DFT results

Formula & Space group & System & Method & Remark & Result & expt. \\
\hline
Pt4AgPdGe2 & Cm & - & PBEsol & - & D(E) averaged from about 0.2 eV below to about 0.2 eV above E$_{F}$ 0.388 states/eV per atom & - \\
YUO4 & P4/mmm & +2.4% biaxial strain in the (001) plane & PBEsol & - & maximum local spin moment 1.085 Bohr magnetons; energy relative to the unstrained structure 20.28 meV atom⁻¹; mean in-plane normal stress in the tension-positive convention 10.87 GPa & - \\
Sr2AgAuBi2 & P-4m2 & - & r2SCAN+D3(BJ) & - & D(E) averaged from about 0.2 eV below to about 0.2 eV above E$_{F}$ 0.057 states/eV per atom & - \\
Zn$_{6}$SSe$_{2}$Te$_{3}$ & No. 6 & - & PBEsol & - & directionally averaged hole effective mass (harmonic mean) 0.207 m₀ & - \\
AsSe (arsenic monoselenide) & No. 194 & under an applied pressure of 4.5 GPa & r2SCAN & - & theoretical E$_{gap}$ 0.00 eV & AsSe (amorphous) at ambient pressure: optical gap 2.0 eV (approximate) \\
Gd2CoAl4Si2 & I4/mmm & - & PBEsol & - & volume 17.8 Å3/atom & - \\
Nb$_{4}$CN$_{3}$ & No. 65 & - & MS0 & - & E$_{f}$ -0.88 eV/atom & - \\
Pb$_{3}$CdSe$_{4}$ & No. 38 & under an applied pressure of 3 GPa & GFN1-xTB (tight binding) & - & volume 24.3 Å3/atom & - \\
B2PAs & P3m1 & -2.4% biaxial strain in the (0001) plane & SCAN & - & volume 12.0 Å3/atom & - \\
Sc$_{5}$P$_{4}$S & No. 139 & under an applied pressure of 3 GPa & HISS & - & D(E) averaged from about 0.2 eV below to about 0.2 eV above E$_{F}$ 0.142 states/eV per atom & - \\
Re$_{6}$CoNi & No. 187 & - & PBEsol & doubtful: two programs disagree under PBEsol & refractive index n (λ = 589 nm) 3.371; imaginary refractive index (589 nm) 4.485; imaginary refractive index (193 nm) 2.942 & - \\
AuIn2 & Fm-3m & +3.6% shear strain between [001] and [110] & OFR2 & doubtful & energy relative to the unstrained structure 1.085 meV atom⁻¹ & - \\
Ba$_{2}$GaVO$_{6}$ & No. 225 & - & PET-MAD-S 1.6 (machine-learned potential) & without LO-TO splitting & highest phonon wavenumber at q = 0 (without LO–TO splitting) 715 1/cm & - \\
Ni2Ge & P63/mmc & - & HSE06 & - & theoretical E$_{gap}$ 0.00 eV & - \\
YAgSe$_{2}$ & No. 113 & - & HSE06 & - & theoretical smallest valence-to-conduction band gap at the same k-point 1.892 eV & - \\
Mn5B3 & I4/mcm & - & r2SCAN & - & magnetization M 1.08 Bohr magnetons per atom & - \\
SbNO & No. 24 & - & PET-MAD-S 1.6 (machine-learned potential) & - & volume 20.5 Å3/atom & - \\
Mg4Pt2Ag & R-3m & -2.4% biaxial strain in the (0001) plane & r2SCAN & - & D(E) averaged from about 0.2 eV below to about 0.2 eV above E$_{F}$ 0.345 states/eV per atom; mean in-plane normal stress in the tension-positive convention -3.791 GPa & - \\
V$_{8}$CrW$_{3}$ & No. 12 & - & HSEsol & - & theoretical E$_{gap}$ 0.00 eV & - \\
Ta$_{3}$Mo$_{5}$ & No. 155 & - & EAM (force field) & - & C44 104.3 GPa; Poisson's ratio (Hill) 0.325; polycrystalline P-wave velocity 5.102 km s⁻¹; transverse elastic wave velocity in the polycrystal 2.599 km s⁻¹; Θ$_{D}$ (elastic) 336.3 K & - \\
TaMoRuNi$_{5}$ & No. 25 & - & BLYP & - & D(E) averaged from about 0.2 eV below to about 0.2 eV above E$_{F}$ 1.165 states/eV per atom & - \\
InAlPSb & No. 26 & - & r2SCANh & - & theoretical smallest valence-to-conduction band gap at the same k-point 1.267 eV & - \\
C$_{22}$H$_{12}$N$_{2}$O$_{2}$S & No. 2 & under an applied pressure of 0.5 GPa & rVV10 & - & theoretical smallest valence-to-conduction band gap at the same k-point 0.873 eV & - \\
LaRuIrAsP & No. 21 & - & PET-MAD-S 1.6 (machine-learned potential) & - & bulk modulus K 113 GPa & - \\